Simulation summary

crystal, symmetry, case, functional, remark, result
Nb2Mo3S7Se3, Cm, "2D slab, 1 layer", HSE06+D3(BJ), doubtful: it includes the strain energy of another functional's geometry, formation energy -0.90 eV per atom
hafnium titanium nitride (Hf2Ti2N), Cmmm, -, r²SCAN+rVV10+SOC, doubtful: the cell and its end members may not have kept one structure, energy of mixing from Ti4N and Hf4N in the Cmmm structure 12.88 meV/atom
Pt3SnSeS7, Cm, "neutral F interstitial, 24-atom cell, from the pure elements", LDA, doubtful: it includes the strain energy of another functional's geometry, formation energy -1.19 eV
intermetallic Ti5WRu4(101), P4/mmm, 9.0 Å film, PET-OMAD-S (machine-learned potential), -, surface energy 3.02 J/m²
MgHg2STe2, P1, -, HISS, -, shear modulus (Hill average) 16.94 GPa; Young's modulus (Hill average) 45.41 GPa; Poisson's ratio (Hill average) 0.341; longitudinal speed of sound in a polycrystal 3.304 km/s; transverse speed of sound in a polycrystal 1.624 km/s; elastic Debye temperature 173.3 K
rubidium potassium fluoride (RbK4F5), -, "film with its surfaces parallel to the (110) planes, about 11 Å thick ({321} on the underlying cubic axes), with Na for the outermost K", PBEsol, -, ionization energy 5.87 eV
calcium scandium antimonide (CaScSb), P4/nmm, "Sc(Ca)^{0}, 24-atom cell", r2SCAN, -, density of states within about 0.4 eV of the Fermi level 0.814 states/eV per atom
ScNiNO, Pmmm, -, vdW-DF2, -, density of states within about 0.4 eV of the Fermi level 0.273 states/eV per atom; largest spin moment on one atom 1.168 μB